formula; case; method; Bader charge on the reacting Al atom in the transition state [e]; Bader charge on the reacting H atom in the transition state [e]
hydroxylated alpha-Al2O3 (0001) surface with 15.3 bridging OH groups per square nanometre; "reaction O-Al(OiPr)2* + H2O → O-Al(OH)(OiPr)* + iPrOH (co-reactant's ligand exchange; following O-H* + Al(OiPr)3 → O-Al(OiPr)2* + iPrOH; the grafted Al is bonded to one O and two OH of the surface), 1.37 nm² cell"; r²SCAN+rVV10; 2.60; 0.62